Formula	Symmetry	Case	Theory	Remark	Result
IGZO	P2/m	point defect Nᵢ, Ga and Zn ordered in rows, charge +3, C1 symmetry, local vibrational mode: the highest of 3 found about its light atoms, mainly a stretch of O-N	r²SCAN	its lab check passed, but had no case like this; further local modes may be missing	Δω_harm (¹⁴N → ¹⁵N at the defect N) -25.7 cm-1; harmonic wavenumber shift Δν for ¹⁸O-for-¹⁶O substitution at one oxygen atom 1.25 Å from the defect's nitrogen -28.3 cm-1
a-SiO₂ (4.1 F/nm²)	-	band of the antisymmetric Si-F stretch of F bonded to Si (one mode per cell), 1.5 nm² supercell	PBEsol	not checked against measurements; one small patch, and a learned potential made the glass	integrated IR absorption intensity per cell, polarised along the surface normal 64 km/mol